1. Li3BrF2 [I4/mmm]: r²SCAN quadrupole resonance frequency of ⁷Li 0.081 MHz, quadrupole coupling of ⁷Li 0.162 MHz
2. Ti2PoO6 [P-31m]: r²SCAN electronic permittivity 7.09, lowest optical vibration at Γ -8 cm⁻¹, highest vibration at Γ, with the longitudinal shift 723 cm⁻¹
3. WO3 [R3c]: r²SCAN density 7.14 g/cm³, energy above competing phases 10 meV/atom, cohesive energy 6.41 eV/atom; vs lab value: WO3 (P21/c): cohesive energy = 2439.8 kJ/mol (enthalpy of atomisation at 298.15 K); WO3 (γ, monoclinic, distorted ReO3 type, P21/c): density = 7.21 g/cm³ (295 K)
4. PdPtZn$_{2}$ [P4/mmm, No. 123]: r²SCAN volume 14.0 Å³/atom